First-principles data

- VAl (100) surface (P4/mmm): r2SCAN meta-GGA surface energy 1.94 J/m²
- Ba<sub>6</sub>ThO<sub>8</sub> (100) surface (Fm-3m): r2SCAN meta-GGA surface energy 0.48 J/m²
- Mn<sub>3</sub>CoSi<sub>4</sub> (2-1-13) surface (R3): r2SCAN meta-GGA surface energy 1.94 J/m²
- ordered CdTe<sub>0.25</sub>Se<sub>0.5</sub>S<sub>0.25</sub> (102) surface (I-42m): r2SCAN+rVV10 surface energy 0.46 J/m²
- LiNb<sub>10</sub>O<sub>18</sub> (100) surface (P2<sub>1</sub>/c): r2SCAN meta-GGA surface energy 1.25 J/m²
- TcFe<sub>6</sub>Si (111) surface (Cmmm): r2SCAN meta-GGA surface energy 2.48 J/m²
- CaMg6MnO8 (P4/mmm), (201) surface: r2SCAN+U surface energy 1.10 J/m²
- BaLa<sub>2</sub>O<sub>4</sub> (100) surface (Cmce): r2SCAN meta-GGA surface energy 0.39 J/m²
- half-Heusler ZrNiSn (F-43m), (100) surface, no spin: r2SCAN+rVV10 surface energy 2.21 J/m²
- La<sub>3</sub>AlGe<sub>3</sub> (001) surface (Imm2): r2SCAN meta-GGA surface energy 0.67 J/m²
- Ca<sub>2</sub>YIr<sub>4</sub>Ge<sub>4</sub> (310) surface (I-42m): r2SCAN meta-GGA (remark: perhaps lowered by a distortion) surface energy 1.38 J/m²
- wurtzite-stannite copper zinc germanium sulfide (010) surface: r2SCAN meta-GGA surface energy 0.28 J/m²
- La<sub>5</sub>Au<sub>2</sub> (11-3) surface (C2/c): r2SCAN meta-GGA (remark: perhaps lowered by a distortion) surface energy 0.85 J/m²
- Bi3SbTe6 (R-3m), (0001) surface: r2SCAN+rVV10 surface energy 0.16 J/m²
- ordered Bi<sub>2</sub>Te<sub>2.5</sub>S<sub>0.5</sub> (100) surface (Cm): r2SCAN+rVV10 surface energy 0.15 J/m²
- dysprosium gallium garnet (Dy<sub>3</sub>Ga<sub>5</sub>O<sub>12</sub>), (110) surface plane: r2SCAN meta-GGA surface energy 2.23 J/m²